Calculated properties

Q: What does MACE-MPA-0 (machine-learned potential) give for RhIrBaP<sub>2</sub> in No. 119?
A: The C44 is 32.30 GPa, the Poisson's ratio from the Hill-averaged bulk and shear moduli is 0.257, the polycrystalline longitudinal sound velocity is 3.992 km/s, the aggregate shear-wave velocity V<sub>S</sub> is 2.284 km/s and the elastic-constant Debye temperature T<sub>D</sub> is 276.0 K.

Task: estimate the PET-OMAD-S (machine-learned potential) result for Si<sub>3</sub>Ge<sub>2</sub>Sn in No. 119.
Answer: C44 39.19 GPa, Poisson's ratio from the Hill-averaged bulk and shear moduli 0.292 and Vickers hardness (empirical model) 5.039 GPa

Task: estimate the r2SCAN meta-GGA result for TiHfFeLiO<sub>6</sub> in No. 146.
Answer: C44 49.69 GPa, largest single-site spin moment (m<sub>max</sub>) 4.003 Bohr magnetons, energy relative to the composition-weighted average of LiFeTi<sub>2</sub>O<sub>6</sub> and LiFeHf<sub>2</sub>O<sub>6</sub> in their R3 forms 2.694 meV/atom, Poisson's ratio from the Hill-averaged bulk and shear moduli 0.311, polycrystalline longitudinal sound velocity 6.252 km/s and aggregate shear-wave velocity V<sub>S</sub> 3.276 km/s

Q: What does r2SCAN meta-GGA give for PtFeHf<sub>2</sub>Sb<sub>2</sub> in No. 122?
A: The C44 is 75.51 GPa, the Poisson's ratio from the Hill-averaged bulk and shear moduli is 0.287, the polycrystalline longitudinal sound velocity is 4.623 km/s, the aggregate shear-wave velocity V<sub>S</sub> is 2.527 km/s and the elastic-constant Debye temperature T<sub>D</sub> is 309.8 K.

Q: What does PET-OMat-S (machine-learned potential) give for Nb<sub>3</sub>HfCa<sub>4</sub>N<sub>8</sub> in No. 166?
A: The C44 is 126.9 GPa and the Poisson's ratio from the Hill-averaged bulk and shear moduli is 0.207.

Task: estimate the r2SCAN meta-GGA result for RhKS<sub>2</sub> in No. 12.
Answer: C44 33.97 GPa, Poisson's ratio from the Hill-averaged bulk and shear moduli 0.269, polycrystalline longitudinal sound velocity 5.439 km/s, aggregate shear-wave velocity V<sub>S</sub> 3.059 km/s and elastic-constant Debye temperature T<sub>D</sub> 371.9 K

Task: estimate the DFT (PBEsol) result for HgCd<sub>4</sub>SeTe<sub>4</sub> in No. 82.
Answer: C44 19.96 GPa, Poisson's ratio from the Hill-averaged bulk and shear moduli 0.353, polycrystalline longitudinal sound velocity 3.164 km/s, aggregate shear-wave velocity V<sub>S</sub> 1.509 km/s and elastic-constant Debye temperature T<sub>D</sub> 157.6 K

Task: estimate the PET-OMat-S (machine-learned potential) result for Ni<sub>6</sub>Fe<sub>5</sub>Mn in No. 123.
Answer: C44 119.9 GPa and Poisson's ratio from the Hill-averaged bulk and shear moduli 0.285